Computed values

Formula	Space group	Functional	Result
Ca2H3B5O11	C2	DFT-r2SCAN	hole effective mass along [010] 2.4 m₀; hole mass 16° off the c-axis 4.1 m₀; hole effective mass at 16 degrees from the direction perpendicular to the bc plane 7.3 m₀
BeLa3SbS7	P6_3	DFT-r2SCAN	ab-plane hole mass 4.4 m₀; m*h,∥c 0.80 m₀